DFT results

1. TaS2H in #160: r²SCAN+D3(BJ) calculated minimum direct band gap 2.478 eV
2. V6Mo in #148, +1.5% biaxial strain in the (0001) plane: r²SCAN+rVV10 DOS within ~0.2 eV of E_F 1.397 states/eV per atom, energy difference ΔE with respect to the unstrained lattice 3.437 meV/atom, mean biaxial stress (tension positive) 2.553 GPa
3. RuRh3Ga4 in #123: WC DOS within ~0.2 eV of E_F 0.261 states/eV per atom
4. CaTiPt2Sn in #119, on the lattice of CaTiPt2Al: r2SCAN meta-GGA (remark: without LO-TO splitting) highest Γ-point phonon frequency 272 cm⁻¹
5. Cd2Ge2AsP3 in #5: DD-r²SCANH calculated bandgap energy 1.35 eV
6. BiSb3O8 in C2, +3% biaxial strain in the (001) plane: r2SCAN meta-GGA a-axis length 12.43 Å, b 5.034 Å, c lattice constant 5.353 Å, volumetric mass density 7.227 g/cm³, average nearest-neighbor distance 2.014 Å, minimum first-shell coordination distance d_min of O 1.976 Å
7. RhPt2Zn in #65, -3% biaxial strain in the (001) plane: WC calculated bandgap energy 0.00 eV
8. Hf2CrN3 in #71, -1.5% biaxial strain in the (001) plane: DFT (PBEsol) calculated bandgap energy 0.00 eV